First-principles data

Within rev-vdW-DF2//r2SCAN+rVV10, the removal of one surface atom as RhI3(g) on Rh(111) surface carrying 4.0 adsorbed iodine atoms per nm², with no termination before adsorption (0.75 nm² surface cell) (remark: not checked against measurements; an upper bound; its electronic state is in doubt; r2SCAN+rVV10's magnetism here may be an artefact) is found to have a minimum removal energy over the sites sampled, any ligands coming from the surface of 8.97 eV.
Within DD-r2SCAN, zinc at the silicon position (Zn_Si) in 4H-silicon carbide (hexagonal Si site, net spin 2 μB at charge 0 and 1 μB at charge -1, metastable configuration at charges 0 and -1) (remark: the spin is unsure; such values missed their lab check) is found to have a Franck–Condon relaxation energy in charge state 0 after a vertical transition from charge state -1 of 0.31 eV, a Huang–Rhys factor on the q = 0 potential energy surface, starting from the q = -1 structure of 5.8, an effective harmonic phonon energy of the q = 0 potential energy curve in the 0/-1 configuration coordinate diagram of 45 meV, a Franck–Condon relaxation energy in charge state -1 after a vertical transition from charge state 0 of 0.32 eV, a Huang–Rhys factor on the q = -1 potential energy surface, starting from the q = 0 structure of 5.3 and an effective harmonic phonon energy of the q = -1 potential energy curve in the 0/-1 configuration coordinate diagram of 52 meV.
An O atom (neighbours Ga at 1.82 Å (which has 4 O), Zn at 1.99 Å (4 O), In at 2.09 Å (5 O); 2.85 Å from the defect) at an O vacancy (charge +2; the missing O was bonded to 2 In and 1 Ga; nearest metals In at 2.2 Å, Ga at 2.9 Å, Zn at 3.2 Å, In at 3.4 Å and Ga at 3.8 Å) in amorphous In-Ga-Zn-O (In:Ga:Zn = 2:1:1) (spectral broadening 1 eV, measured ZnO peak used as the energy calibration standard) was studied in r2SCAN with a full core hole (remark: such values missed their lab check; a learned potential made the glass), where its O K-edge absorption onset at a cross section of 0.25 Mb equals 531.38 eV, its O K-edge XAS centroid (528–548 eV) equals 538.47 eV, its O K-edge XANES peak energy (peak 1 of 3) equals 535.8 eV, its energy of the 2nd of 3 maxima in the oxygen K-edge X-ray absorption spectrum equals 538.0 eV and its oxygen K-edge NEXAFS peak position (3rd peak out of 3) equals 542.0 eV.
Within PBE0-D3(BJ)//ωB97X-D3(BJ), the gas-phase oxidative addition NbCp(CO)3 + CH3CH2I → Nb(C2H5)CpI(CO)3 (remark: the same calculation in ωB97M-V missed its lab check on activation energies; backside and radical paths weren't searched) is found to have a ΔH‡ (298 K, singlet path, vs. separated reactants) of 8.1 kJ mol⁻¹.
Within RPBE//r2SCAN+rVV10, the etch step *W + *OH + HF(g) → *W-F + H2O(g) (HF turning OH into H2O; once the site has reacted with 1 HF) on m-WO3(001), clean surface (1.08 nm² surface cell) (remark: not checked against measurements; a better way to the gas may need less; the barrier may be largely the molecule's release from another site) is found to have a highest overall barrier between any state and a later state, with the desorption step counted of 1.50 eV.
the gas-phase reaction CuCp(CNMe) → CuCp + CNMe (CNMe: methyl isocyanide) was studied in a collision-limit estimate on CCSD(T)//PBE0-D3(BJ) (remark: not checked against measurements), where its upper bound on log10(k∞/s⁻¹) at 200 °C equals -7.7, its upper bound on log10(k∞/s⁻¹) at 300 °C equals -3.2 and its upper bound on log10(k∞/s⁻¹) at 400 °C equals -0.1.
Within r2SCAN, interstitial Cl in amorphous InGaZnO4 of low density (4.75 g/cm³) (Fermi level at the conduction band minimum, against ½Cl2) (remark: a learned potential made the glass; not checked against measurements) is found to have a SD of E_form over sites (charge state -1) of 0.25 eV.
SiH2SiH2SiH2* → SiH2SiH2* + SiH2* on Si-terminated Mo5Si3(110) was studied in harmonic transition-state theory on RPBE//rev-vdW-DF2 (remark: the saddle has no imaginary mode on a rigid slab), where its lg(k_fwd/s⁻¹) at 200 °C equals 3.2, its lg(k_fwd/s⁻¹) at 300 °C equals 4.9, its lg(k_fwd/s⁻¹) at 400 °C equals 6.0 and its log10 kb (s⁻¹ per site, unit coverages) at 300 °C equals 6.1.
Within PBEsol, Li/Al co-doped rocksalt ZnO with 4.17% Li and 4.17% Al on the cation sites (fully relaxed, single Zn44Li2Al2O48 SQS) (remark: not checked against measurements) is found to have a lattice constant a of 4.249 Å.
Within binary-encounter-Bethe (BEB) theory on G0W0 levels//ωB97X-D3(BJ), gaseous Fe(chd)(CO)3 (name: tricarbonyl(1,3-cyclohexadiene)iron) (remark: not checked against measurements) is found to have a total electron ionization cross section at 50 eV of 25.5 Å², a total electron ionization cross section at 70 eV of 27.8 Å², a total electron ionization cross section at 100 eV of 27.9 Å², a total electron ionization cross section at 200 eV of 23.4 Å², a total electron ionization cross section at 500 eV of 14.4 Å² and a total electron ionization cross section at 1000 eV of 8.92 Å².
Within rev-vdW-DF2, Al(C2H5)I2 adsorbed on Al/Cu-terminated θ-CuAl2(101) (remark: this method missed its lab check on binding energies; some starts fell apart, so it may be short-lived) is found to have a ΔG_ads (harmonic approximation, 200 °C, 10 Pa) of -0.48 eV, a ΔG_ads (harmonic approximation, 300 °C, 10 Pa) of -0.21 eV and a ΔG_ads (harmonic approximation, 400 °C, 10 Pa) of 0.06 eV.
the vapor-phase conversion of PtF6 and SiCl4 into PtClF5 and SiCl3F by exchange of ligands was studied in ωB97X-D3(BJ), where its length of the new platinum–chlorine bond in the first reaction product equals 2.23 Å, its Mayer's bond order for the new platinum-chlorine bond in the first-listed product equals 0.96, its Hirshfeld partial charge on the Pt atom of the first product equals 0.91 e, its Si-F bond length in the second product (bond formed by the reaction) equals 1.58 Å, its Mayer's bond order for the new silicon-fluorine bond in the second-listed product equals 1.18 and its Hirshfeld partial charge q(Si) in the second product equals 0.42 e.
One H2O molecule in amorphous-phase GeSe (bottleneck of one cell, d(center–nearest atom) = 1.98 Å in the unperturbed host, guest–host d_min = 2.06 Å for H···Se) was studied in PBE0-D3(BJ) on r2SCAN+rVV10 geometries (remark: not checked against measurements; a learned potential made the glass; a lower path may be missing), where its ETS − E_gas for permeation (TS: highest point of the easiest path through the glass, gas: free-gas reference state) equals 0.69 eV and its overall diffusion barrier along the optimal minimum-energy path (MEP) through the glass, referenced to the lowest-energy site equals 1.15 eV.
Within ωB97M-V/SMD//B3LYP-D4, Si–C bond cleavage by aqueous OH⁻ in the low-k organosilicate cluster model Si(OH)3-CH3 (2 added explicit waters, c(etchant) = 1 mol/L, along the associative path) (remark: this method missed its lab check; the change with temperature is unreliable; B3LYP-D4 and ωB97M-V disagree, so the saddle may be misplaced) is found to have a Gibbs energy of activation at 80 °C taken as the largest increase from the reactants or any preceding minimum of 123.1 kJ mol⁻¹ and a log₁₀(k_TST/s⁻¹) per bond (80 °C, [etchant] = 1 M) of -5.3.
Within RPBE//rev-vdW-DF2, the reaction Al(N(CH3)2)(EtCp)* → Al(EtCp)* + N(CH3)2* on Al-terminated Ni2Al3(10-11) (remark: this method puts whole depositions too far uphill) is found to have an energy change of the surface reaction, each species adsorbed on its own of -0.68 eV.
Within transition-state theory on rev-vdW-DF2//r2SCAN+rVV10, the reaction OH* + phenol → OPh* + H2O (surface group's replacement) on hydroxylated α-cristobalite SiO2(101) (single silanols, 4.9 OH/nm²) (1.63 nm² supercell) (remark: not checked against measurements) is found to have a lg(k/s⁻¹) for passage over the barrier from the adsorbed state at 300 °C of 0.5 and a lg(k/s⁻¹) for passage over the barrier from the adsorbed state at 400 °C of 2.2.
Within PBEsol + Kubo-Greenwood, amorphous solid Ru60Si15O25 (melt-quench model, fixed atomic positions) (remark: the same calculation in r2SCAN missed its lab check on glasses; its elements have begun to separate, so it may depend on the cell's size; not fully relaxed; a learned potential made the glass) is found to have a residual electrical resistivity of 192 uOhm cm.
Within RPBE//rev-vdW-DF2, the surface reaction Si3H8_ad → SiH3SiH2SiH2_ad + H_ad on Si-terminated Mo3Si(110) in the presence of 7.4 coadsorbed Br per nm² (surface cell area 1.35 nm²) (remark: the layer rearranges into a higher form than its reference, and a lower one may exist; only an estimate, as no saddle converged; it binds differently on the clean surface) is found to have a ΔETS relative to the clean surface (gas-phase reference for both) of 3.09 eV.
Within DD-r2SCAN, tin at the yttrium position (Sn_Y) in C-type yttrium oxide (Y site, CN = 6 (O), d_avg = 2.28 Å, M = 0 μB (q = +1), 1 μB (q = 0)) (remark: one charge is never the lowest (negative U); such values missed their lab check) is found to have a vertical photoionization energy for electron emission from charge state 0 of 3.34 eV.
A Zn atom (neighbours O at 1.91, 1.98 and 2.00 Å; H at 1.67 Å; nearest metal Zn at 2.86 Å; 1.67 Å from the defect) at an O vacancy holding one H (charge -1; as H on metal; the missing O was bonded to 1 In and 2 Zn; nearest metals Zn at 1.8 Å, In at 1.9 Å, Zn at 1.9 Å, In at 3.1 Å and Ga at 3.5 Å) in amorphous In-Ga-Zn-O (In:Ga:Zn = 3:1:2) was studied in LAK on r2SCAN geometries (remark: such values missed their lab check; a learned potential made the glass; it may ionize in a larger cell; metals trap two of the electrons, and in HSE06 such forms are almost never as stable as charge +1), where its C_Q(⁶⁷Zn) equals 26.7 MHz and its electric-field-gradient (EFG) asymmetry η equals 0.57.
A defect pair of a substitutional antimony atom and a lattice vacancy (Sb_Ge–V_Ge) in diamond-cubic germanium (at the measured lattice, charge -2, spin 1/2, about Cs symmetry, nucleus: Ge with 4 Ge at 2.46 to 2.52 Å, 4.46 Å from the atom with the most spin, mean of 2 alike) was studied in HSE06 (remark: probably depends on the cell's size; the isotropic part lacks core polarization), where its isotropic ⁷³Ge hyperfine constant equals -4.84 MHz and its uniaxial part (A∥ − A_iso)/2 of the Ge-73 hyperfine tensor equals -0.80 MHz.
Cd-doped wurtzite ZnS with Cd on 50% of cation sites (fully relaxed, single Zn24Cd24S48 SQS, single domain) was studied in HSE06 (remark: not checked against measurements), where its thin-film piezoelectric coefficient d33,f along c, substrate-clamped equals 2.57 pm/V.
An interstitial nickel atom (Ni_i) in α-alumina (charge +2, spin 1, about S6 symmetry, nucleus: Al with 6 O at 1.83 to 2.03 Å, 3.69 Å from the atom with the most spin, mean of 6 alike) was studied in HSE06 (remark: the isotropic part lacks core polarization), where its smallest-magnitude principal value of the ²⁷Al hyperfine tensor equals 1.07 MHz, its intermediate-magnitude principal value of the ²⁷Al hyperfine tensor equals 1.19 MHz and its largest-magnitude principal component of A(²⁷Al) equals 2.76 MHz.
CH4* on Co/Si-terminated CoSi(100) precovered with 6.8 CH3/nm² (surface cell area 1.17 nm²) was studied in rev-vdW-DF2, where its d_C–H of the adsorbed species equals 1.10 Å.